Simulation summary

At the PET-OMat-S (machine-learned potential) level, the point defect Au_Ti (site 1 of 2) in La4Ti3O12 in R-3 (site fraction 1/6) shows a ΔE_sub of 10.15 eV.

At the DFT-r2SCAN level, the point defect Eu_Sr in Ba2SrIn in P4/mmm (site fraction 1/8) shows a near-Fermi-level density of states (DOS, window half-width ≈ 0.4 eV) of 1.020 states/eV per atom, a spin polarization near the Fermi level of 3.48 %, a M_tot per cell of 7.725 Bohr magnetons and a maximum atom-resolved spin moment of 7.441 Bohr magnetons.

At the vdW-DF3-opt2 level, the Cu8Al3 (100) surface in C2/m (film thickness 4.0 Å) shows a calculated energy gap of 0.00 eV.

At the vdW-DF2 level, the Y4InSnC2 (11-20) surface in P-6m2 (film thickness 5.4 Å) shows a workfunction of 2.80 eV.

According to DFT-PBEsol, Ra2AuO3 in Immm has a volume per atom of 19.3 Å3/atom.

At the DFT-HSE06 level, the Sc2S2Se (100) surface in Immm (film thickness 14.9 Å) shows a calculated smallest valence-to-conduction band gap at the same k-point of 2.153 eV.

According to PET-OMat-S (machine-learned potential), P substituting for Se in CuAl2Se4 in P-42m (1 in 16) has a ΔE_sub of 1.20 eV.

At the DFT-HSE06 level, the Sc2Pt3Sn (10-10) surface in P-3m1 (film thickness 4.0 Å) shows a calculated energy gap of 0.00 eV.

According to DFT-HSE06, the point defect P_S (site 2 of 2) in Ag2In2S3Te in C2 (site fraction 1/12) has an a-axis lattice constant of 13.08 angstrom, a lattice constant b of 5.978 angstrom, a c lattice constant of 6.173 angstrom, a mean distance between the dopant and its 4 nearest neighbours of 2.499 angstrom and a change in cell volume per atom of -0.179 %.

According to PET-MAD-S 1.6 (machine-learned potential), Cd3Zn2SeTe4 in Cm has a volume per atom of 31.2 Å3/atom.

At the rVV10 level, the neutral point defect V_Te in PuNTe in P4/nmm (24-atom supercell, referenced to the pure elements) shows an energy of formation of 0.80 eV.

According to DFT-HSE06, the (100) surface of NbRu3 in I4/mmm (3.8 Å film) has a workfunction of 4.13 eV.